According to PET-OMat-S (machine-learned potential), CMo₂NRuW (space group C2) has a highest zone-center phonon frequency of the computed cell of 758.4 cm⁻¹ and a mixing energy relative to Mo₃RuCN and W₃RuCN in the Imm2 structure of 9.801 meV atom⁻¹.
As measured, InTe2Tl (I4/mcm) has a band gap of 0.86 eV (indirect). According to GW (G0W0 from HSE06), InTe₂Tl (space group I4̄m2) has a calculated E_gap of 1.10 eV.